r²SCAN+rVV10 with PBEsol's Born charges and ε∞ gives anatase TiO2:Si (1 Si_Ti per 8 f.u.) ((101) film at -2% biaxial strain, space group Cm, the ideal anatase cell's axes, single domain at 0 K and fixed strain) (remark: this method missed its lab check; r2SCAN+rVV10 missed a lab check of how strain shifts anatase's soft mode) a polarization induced by 1 MV/cm (normal to the film, in the softer sense) of 3.83 μC/cm² and an energy density stored at 1 MV/cm (normal to the film, in the softer sense) of 1.90 J/cm³.
DFT-LDA gives perovskite KNbO3 ((001) film at -3% biaxial strain, space group P4mm, pseudocubic axes a ≤ b, single domain at 0 K and fixed strain) (remark: the same calculation in r2SCAN+rVV10 missed its lab check; the cell is polar, so this may be a frozen ferroelectric's response; r2SCAN+rVV10 missed a lab check of how strain shifts anatase's soft mode) a polarization induced by 1 MV/cm (normal to the film, in the softer sense) of 1.17 μC/cm² and an energy density stored at 1 MV/cm (normal to the film, in the softer sense) of 0.59 J/cm³.
DFT (PBEsol) predicts that rutile TiO2 with 2 Ga for Ti and 1 O vacancy in 8 formula units (lowest arrangement found, (110) film at 0% biaxial strain, space group P1, the ideal rutile cell's axes a ≤ b, single domain at 0 K and fixed strain) (remark: the same calculation in r2SCAN+rVV10 missed its lab check; functionals disagree on whether it's polar; for one orientation of the dopants; the cell is polar, so this may be a frozen ferroelectric's response; r2SCAN+rVV10 missed a lab check of how strain shifts anatase's soft mode; undoped rutile TiO2 comes out much too soft) has a polarization induced by 1 MV/cm (normal to the film, in the softer sense) of 10.77 μC/cm² and an energy density stored at 1 MV/cm (normal to the film, in the softer sense) of 5.70 J/cm³.
r²SCAN+rVV10 with PBEsol's Born charges and ε∞ gives perovskite SrTiO3 with 1 Hf for Ti in 4 formula units ((001) film clamped to the lattice of SrMoO3, space group P1, pseudocubic axes a ≤ b, single domain at 0 K and fixed strain) (remark: this method missed its lab check; for one orientation of the dopants; seems to include a switch that may be irreversible; the cell is polar, so this may be a frozen ferroelectric's response; r2SCAN+rVV10 missed a lab check of how strain shifts anatase's soft mode; omits the quantum motion that keeps real SrTiO3 non-polar) a polarization induced by 1 MV/cm (normal to the film, in the softer sense) of 28.47 μC/cm² and an energy density stored at 1 MV/cm (normal to the film, in the softer sense) of 6.11 J/cm³.
r²SCAN+rVV10 with PBEsol's Born charges and ε∞ predicts that TiO2:Y (rutile, 2 Y_Ti + 1 V_O in 8 f.u.) (lowest arrangement found, (110) film at -2% biaxial strain, space group P1, the ideal rutile cell's axes a ≤ b, single domain at 0 K and fixed strain) (remark: this method missed its lab check; for one orientation of the dopants; the cell is polar, so this may be a frozen ferroelectric's response; r2SCAN+rVV10 missed a lab check of how strain shifts anatase's soft mode; undoped rutile TiO2 comes out much too soft) has a polarization induced by 1 MV/cm (normal to the film, in the softer sense) of 1.23 μC/cm² and an energy density stored at 1 MV/cm (normal to the film, in the softer sense) of 0.62 J/cm³.
DFT-LDA gives the 4-formula-unit SrTiO3 perovskite supercell with 1 Hf substituted for Ti ((001) film clamped to the lattice of SrRuO3, space group P1, pseudocubic axes a ≤ b, single domain at 0 K and fixed strain) (remark: the same calculation in r2SCAN+rVV10 missed its lab check; functionals give different space groups; for one orientation of the dopants; the cell is polar, so this may be a frozen ferroelectric's response; r2SCAN+rVV10 missed a lab check of how strain shifts anatase's soft mode; omits the quantum motion that keeps real SrTiO3 non-polar) a polarization induced by 1 MV/cm (normal to the film, in the softer sense) of 5.32 μC/cm² and an energy density stored at 1 MV/cm (normal to the film, in the softer sense) of 2.96 J/cm³.
r²SCAN+rVV10 with PBEsol's Born charges and ε∞ predicts that rutile TiO2 with 2 Al for Ti and 1 O vacancy in 8 formula units (lowest arrangement found, (110) film at -1% biaxial strain, space group Cm, the ideal rutile cell's axes a ≤ b, single domain at 0 K and fixed strain) (remark: this method missed its lab check; r2SCAN+rVV10 missed a lab check of how strain shifts anatase's soft mode; undoped rutile TiO2 comes out much too soft) has a polarization induced by 1 MV/cm (normal to the film, in the softer sense) of 2.44 μC/cm² and an energy density stored at 1 MV/cm (normal to the film, in the softer sense) of 1.24 J/cm³.
DFT (PBEsol) gives TiO2:Ga (rutile, 2 Ga_Ti + 1 V_O in 8 f.u.) (lowest arrangement found, (110) film clamped to the lattice of IrO2, space group P1, the ideal rutile cell's axes a ≤ b, single domain at 0 K and fixed strain) (remark: the same calculation in r2SCAN+rVV10 missed its lab check; for one orientation of the dopants; the cell is polar, so this may be a frozen ferroelectric's response; r2SCAN+rVV10 missed a lab check of how strain shifts anatase's soft mode; undoped rutile TiO2 comes out much too soft) a polarization induced by 1 MV/cm (normal to the film, in the softer sense) of 9.37 μC/cm² and an energy density stored at 1 MV/cm (normal to the film, in the softer sense) of 5.28 J/cm³.
DFT-LDA gives TiO2:Mg (rutile, 1 Mg_Ti + 1 V_O in 8 f.u.) (lowest arrangement found, (101) film clamped to the lattice of IrO2, space group P1, the ideal rutile cell's axes, single domain at 0 K and fixed strain) (remark: the same calculation in r2SCAN+rVV10 missed its lab check; for one orientation of the dopants; the cell is polar, so this may be a frozen ferroelectric's response; r2SCAN+rVV10 missed a lab check of how strain shifts anatase's soft mode; undoped rutile TiO2 comes out much too soft) a polarization induced by 1 MV/cm (normal to the film, in the softer sense) of 6.26 μC/cm² and an energy density stored at 1 MV/cm (normal to the film, in the softer sense) of 3.12 J/cm³.
r²SCAN+rVV10 with PBEsol's Born charges and ε∞ gives perovskite SrTiO3 ((001) film at -3% biaxial strain, space group I4cm, pseudocubic axes a ≤ b, single domain at 0 K and fixed strain) (remark: this method missed its lab check; the cell is polar, so this may be a frozen ferroelectric's response; r2SCAN+rVV10 missed a lab check of how strain shifts anatase's soft mode; omits the quantum motion that keeps real SrTiO3 non-polar) a polarization induced by 1 MV/cm (normal to the film, in the softer sense) of 3.46 μC/cm² and an energy density stored at 1 MV/cm (normal to the film, in the softer sense) of 1.77 J/cm³.
DFT (PBEsol) predicts that rutile TiO2 with 2 Al for Ti and 1 O vacancy in 16 formula units (lowest arrangement found, (101) film at -1% biaxial strain, space group P1, the ideal rutile cell's axes, single domain at 0 K and fixed strain) (remark: the same calculation in r2SCAN+rVV10 missed its lab check; the rutile cell can't hold a distortion that may lower it; for one orientation of the dopants; seems to include a switch that may be irreversible; the cell is polar, so this may be a frozen ferroelectric's response; r2SCAN+rVV10 missed a lab check of how strain shifts anatase's soft mode; undoped rutile TiO2 comes out much too soft) has a polarization induced by 1 MV/cm (normal to the film, in the softer sense) of 22.91 μC/cm² and an energy density stored at 1 MV/cm (normal to the film, in the softer sense) of 5.15 J/cm³.
DFT-LDA predicts that the 4-formula-unit SrTiO3 perovskite supercell with 1 Hf substituted for Ti ((001) film at +2% biaxial strain, space group P1, pseudocubic axes a ≤ b, single domain at 0 K and fixed strain) (remark: the same calculation in r2SCAN+rVV10 missed its lab check; for one orientation of the dopants; seems to include a switch that may be irreversible; the cell is polar, so this may be a frozen ferroelectric's response; r2SCAN+rVV10 missed a lab check of how strain shifts anatase's soft mode; omits the quantum motion that keeps real SrTiO3 non-polar) has a polarization induced by 1 MV/cm (normal to the film, in the softer sense) of 19.09 μC/cm² and an energy density stored at 1 MV/cm (normal to the film, in the softer sense) of 3.61 J/cm³.
DFT (PBEsol) predicts that TiO2:Al (rutile, 2 Al_Ti + 1 V_O in 16 f.u.) (lowest arrangement found, (100) film clamped to the lattice of RuO2, space group P1, the ideal rutile cell's axes, single domain at 0 K and fixed strain) (remark: the same calculation in r2SCAN+rVV10 missed its lab check; the rutile cell can't hold a distortion that may lower it; the cell is polar, so this may be a frozen ferroelectric's response; r2SCAN+rVV10 missed a lab check of how strain shifts anatase's soft mode; undoped rutile TiO2 comes out much too soft) has a polarization induced by 1 MV/cm (normal to the film, in the softer sense) of 6.49 μC/cm² and an energy density stored at 1 MV/cm (normal to the film, in the softer sense) of 3.20 J/cm³.
DFT-LDA gives perovskite SrTiO3 with 1 Zr for Ti in 4 formula units ((110) film at 0% biaxial strain, space group P1, pseudocubic axes a ≤ b, single domain at 0 K and fixed strain) (remark: the same calculation in r2SCAN+rVV10 missed its lab check; for one orientation of the dopants; seems to include a switch that may be irreversible; the cell is polar, so this may be a frozen ferroelectric's response; r2SCAN+rVV10 missed a lab check of how strain shifts anatase's soft mode; omits the quantum motion that keeps real SrTiO3 non-polar) a polarization induced by 1 MV/cm (normal to the film, in the softer sense) of 30.73 μC/cm² and an energy density stored at 1 MV/cm (normal to the film, in the softer sense) of 8.66 J/cm³.
r²SCAN+rVV10 with PBEsol's Born charges and ε∞ predicts that rutile TiO2 ((111) film at -3% biaxial strain, space group Cm, the ideal rutile cell's axes a ≤ b, single domain at 0 K and fixed strain) (remark: this method missed its lab check; functionals disagree on how polar it is; seems to include a switch that may be irreversible; the cell is polar, so this may be a frozen ferroelectric's response; r2SCAN+rVV10 missed a lab check of how strain shifts anatase's soft mode; undoped rutile TiO2 comes out much too soft) has a polarization induced by 1 MV/cm (normal to the film, in the softer sense) of 37.58 μC/cm² and an energy density stored at 1 MV/cm (normal to the film, in the softer sense) of 6.28 J/cm³.
r²SCAN+rVV10 with PBEsol's Born charges and ε∞ gives rock-salt MgO with 2 Be for Mg in 16 formula units (one quasi-random cell, (001) film at +2% biaxial strain, space group P1, pseudocubic axes a ≤ b, single domain at 0 K and fixed strain) (remark: not checked against measurements; r2SCAN+rVV10 missed a lab check of how strain shifts anatase's soft mode; r2SCAN+rVV10 misses the rise in permittivity seen in real (Be,Mg)O films) a polarization induced by 1 MV/cm (normal to the film, in the softer sense) of 0.65 μC/cm² and an energy density stored at 1 MV/cm (normal to the film, in the softer sense) of 0.33 J/cm³.
DFT-LDA predicts that CaZrO3 with the perovskite structure ((001) film at +3% biaxial strain, space group Cc, pseudocubic axes a ≤ b, single domain at 0 K and fixed strain) (remark: not checked against measurements; r2SCAN+rVV10 missed a lab check of how strain shifts anatase's soft mode) has a polarization induced by 1 MV/cm (normal to the film, in the softer sense) of 1.66 μC/cm² and an energy density stored at 1 MV/cm (normal to the film, in the softer sense) of 0.83 J/cm³.
DFT (PBEsol) gives TiO2:Al (rutile, 2 Al_Ti + 1 V_O in 8 f.u.) (lowest arrangement found, (101) film clamped to the lattice of RuO2, space group P1, the ideal rutile cell's axes, single domain at 0 K and fixed strain) (remark: the same calculation in r2SCAN+rVV10 missed its lab check; r2SCAN+rVV10 missed a lab check of how strain shifts anatase's soft mode; undoped rutile TiO2 comes out much too soft) a polarization induced by 1 MV/cm (normal to the film, in the softer sense) of 5.99 μC/cm² and an energy density stored at 1 MV/cm (normal to the film, in the softer sense) of 2.99 J/cm³.
DFT-LDA gives rutile TiO2 ((111) film clamped to the lattice of SnO2, space group Cc, the ideal rutile cell's axes a ≤ b, single domain at 0 K and fixed strain) (remark: the same calculation in r2SCAN+rVV10 missed its lab check; the cell is polar, so this may be a frozen ferroelectric's response; r2SCAN+rVV10 missed a lab check of how strain shifts anatase's soft mode; undoped rutile TiO2 comes out much too soft) a polarization induced by 1 MV/cm (normal to the film, in the softer sense) of 15.87 μC/cm² and an energy density stored at 1 MV/cm (normal to the film, in the softer sense) of 8.46 J/cm³.
r²SCAN+rVV10 with PBEsol's Born charges and ε∞ gives perovskite SrTiO3 with 3 Ba for Sr in 4 formula units (lowest arrangement found, (111) film at -2% biaxial strain, space group Pm, pseudocubic axes a ≤ b ≤ c, single domain at 0 K and fixed strain) (remark: this method missed its lab check; functionals disagree on how polar it is; for one orientation of the dopants; seems to include a switch that may be irreversible; the cell is polar, so this may be a frozen ferroelectric's response; r2SCAN+rVV10 missed a lab check of how strain shifts anatase's soft mode; omits the quantum motion that keeps real SrTiO3 non-polar) a polarization induced by 1 MV/cm (normal to the film, in the softer sense) of 59.63 μC/cm² and an energy density stored at 1 MV/cm (normal to the film, in the softer sense) of 2.50 J/cm³.
DFT-LDA predicts that rutile TiO2 with 1 Si for Ti in 8 formula units ((110) film clamped to the lattice of IrO2, space group Cm, the ideal rutile cell's axes a ≤ b, single domain at 0 K and fixed strain) (remark: the same calculation in r2SCAN+rVV10 missed its lab check; for one orientation of the dopants; the cell is polar, so this may be a frozen ferroelectric's response; r2SCAN+rVV10 missed a lab check of how strain shifts anatase's soft mode; undoped rutile TiO2 comes out much too soft) has a polarization induced by 1 MV/cm (normal to the film, in the softer sense) of 5.46 μC/cm² and an energy density stored at 1 MV/cm (normal to the film, in the softer sense) of 2.74 J/cm³.
r²SCAN+rVV10 with PBEsol's Born charges and ε∞ predicts that TiO2:Al (rutile, 2 Al_Ti + 1 V_O in 8 f.u.) (lowest arrangement found, (101) film clamped to the lattice of IrO2, space group P1, the ideal rutile cell's axes, single domain at 0 K and fixed strain) (remark: this method missed its lab check; r2SCAN+rVV10 missed a lab check of how strain shifts anatase's soft mode; undoped rutile TiO2 comes out much too soft) has a polarization induced by 1 MV/cm (normal to the film, in the softer sense) of 5.30 μC/cm² and an energy density stored at 1 MV/cm (normal to the film, in the softer sense) of 2.63 J/cm³.
DFT-LDA predicts that TiO2:Al,Ta (rutile, 1 Al_Ti + 1 Ta_Ti in 8 f.u.) (lowest arrangement found, (101) film clamped to the lattice of MoO2, space group P1, the ideal rutile cell's axes, single domain at 0 K and fixed strain) (remark: the same calculation in r2SCAN+rVV10 missed its lab check; for one orientation of the dopants; r2SCAN+rVV10 missed a lab check of how strain shifts anatase's soft mode; undoped rutile TiO2 comes out much too soft) has a polarization induced by 1 MV/cm (normal to the film, in the softer sense) of 8.34 μC/cm² and an energy density stored at 1 MV/cm (normal to the film, in the softer sense) of 4.10 J/cm³.
DFT-LDA predicts that rutile-type TiO2 with 1 Zr substituted for Ti per 8 formula units ((110) film at -2% biaxial strain, space group Imm2, the ideal rutile cell's axes a ≤ b, single domain at 0 K and fixed strain) (remark: the same calculation in r2SCAN+rVV10 missed its lab check; for one orientation of the dopants; the field probably drives it into or near another form; the cell is polar, so this may be a frozen ferroelectric's response; r2SCAN+rVV10 missed a lab check of how strain shifts anatase's soft mode; undoped rutile TiO2 comes out much too soft) has a polarization induced by 1 MV/cm (normal to the film, in the softer sense) of 20.36 μC/cm² and an energy density stored at 1 MV/cm (normal to the film, in the softer sense) of 14.40 J/cm³.